1. EuLa2Ga3 (space group P4/mmm): DFT-HSE06 C13 33.75 GPa, C33 70.62 GPa, C44 39.19 GPa, maximum site-projected spin moment 7.030 μ_B, Poisson's ratio νH in the Hill approximation 0.235, longitudinal sound speed in the polycrystalline material 3.631 km/s
2. MnFe3Al6 (space group Amm2): DFT-PBEsol density 5.205 g cm⁻³, mean distance to the closest neighbouring atom 2.434 Å, length of lattice vector a 4.145 Å, unit-cell parameter b 4.145 Å, c 14.28 Å, mean Fe–neighbor distance (8 nearest neighbors) 2.469 Å
3. W3MoSe2Te6 (space group P3m1), +2.4% uniaxial strain along [1-100]: DFT-r2SCAN calculated E_gap 0.25 eV
4. CoSb2 (space group I4/mcm): DFT-r2SCAN min. optical phonon freq. at Γ (imag. as negative) 62.92 cm⁻¹
5. GdInAl3 (space group I4mm): DFT-r2SCAN (remark: not the ground state) DOS within ~0.2 eV of EF 0.501 states/eV per atom, spin polarization P close to the Fermi level -10.18 %, maximum site-projected spin moment 7.225 μ_B
6. GaAlN2 (space group P3m1), at 12 GPa: GW (G0W0@PBE) calculated smallest valence-to-conduction band gap at the same k-point 4.786 eV
7. SrMgAg5 (space group I-4m2), +1.5% uniaxial strain along [001]: optB88-vdW DOS within ~0.2 eV of EF 0.383 states/eV per atom
8. SnSi3 (space group R-3m), +3% biaxial strain in the (0001) plane: DFT-PBEsol (remark: without LO-TO splitting) top zone-centre optical mode 463 cm⁻¹
9. Cd2SeTe (space group I-42d), at 2 GPa: DFT-HSE06 calculated E_gap 1.53 eV
10. InNbO4 (space group P2/c): DFT-PBEsol B0 174 GPa [measured: bulk modulus 179 GPa (wolframite)]
11. B2Se3 (space group Cmc2_1): MACE-MPA-0 (machine-learned potential) atomic volume 18.4 A^3/atom
12. HfTi2Pt9 (space group P-3m1): DFT-r2SCAN heat of formation -0.99 eV/atom
13. NiSiO3 (space group R-3): DFT-r2SCAN maximum site-projected spin moment 1.680 μ_B
14. Ba4SnP (space group P4/mmm), on the lattice of Sr4SnP: DFT-PBEsol calculated E_gap 0.00 eV
15. LaPdAs2 (space group R-3m): DFT-HSE06 (remark: doubtful: it includes the strain energy of another functional's geometry) heat of formation -0.94 eV/atom
16. Sr3InO (space group Pm-3m), -2% biaxial strain in the (001) plane: DFT-HSE06 (remark: doubtful) ΔE vs. the undeformed cell 2.906 meV/atom